Calculated properties

Task: estimate the HSE06 result for Li incorporated on the Ag sublattice in Ag1 Al3 Ba2 Zn4 (P-4m2, No. 115) (1 in 4).
Answer: substitution energy E_sub -0.02 eV

Task: estimate the LDA result for a neutral Ga vacancy (5-fold site) in Sr2AgGa3Ge4 (P-4m2) (30-atom cell, from the pure elements) (remark: doubtful: it includes the strain energy of another functional's geometry).
Answer: ΔEf 0.77 eV

Task: estimate the LDA result for a neutral As-on-N antisite in Al2 As3 In2 N1 (Amm2, No. 38) (32-atom cell, from the pure elements) (remark: doubtful: it includes the strain energy of another functional's geometry).
Answer: ΔEf -0.56 eV

Task: estimate the AM05 result for Pt substituting for Ru in Nb4VRu (P4/mmm) (1 in 4) (remark: doubtful: it includes the strain energy of another functional's geometry).
Answer: substitution energy E_sub -0.13 eV

Q: What does r²SCAN+rVV10 give for Sn incorporated on the Tl sublattice in K1 Te2 Tl1 (I4/mcm, No. 140) (1 in 8) (remark: doubtful)?
A: The substitution energy E_sub is -0.30 eV.

Task: estimate the HSE06+D3(BJ) result for a sheet of In2Ga4Te3S3 (Cm) (2 layers) (remark: doubtful).
Answer: ionisation energy 6.05 eV

Q: What does r2SCAN give for a (001)-oriented surface of N3 Sc2 Zr1 (Immm, No. 71) (19.1 Å film)?
A: The γ_surf is 2.76 J m-2.

Task: estimate the r²SCAN+D3(BJ) result for O substituting for F in NaLi2MoF6 (R-3) (1 in 24).
Answer: total magnetization of the cell 11 μ_B and largest local magnetic moment (spin contribution) 1.982 μ_B

Q: What does HSE06 give for O4 Rh1 Sr1 (C2/c, No. 15)?
A: The total magnetic moment per atom is 0.50 μ_B/atom.

Task: estimate the HSE06 result for MgSnN2 (Pna21).
Answer: a-axis lattice constant 5.902 Å, b-axis lattice constant 6.867 Å, length of lattice vector c 5.461 Å, density 5.133 g/cc, nearest-neighbor distance averaged over all atoms 2.064 Å and shortest interatomic distance 2.055 Å

Task: estimate the HSE06 result for Si incorporated on the Al sublattice (site 2 of 4) in Al8 Hf3 Nb1 (Cm, No. 8) (1 in 24).
Answer: substitution energy E_sub 0.56 eV

Q: What does HSE06 give for a (100)-oriented surface of Sc1 V2 (I4/mmm, No. 139) (7.9 Å film)?
A: The calculated E_gap is 0.00 eV.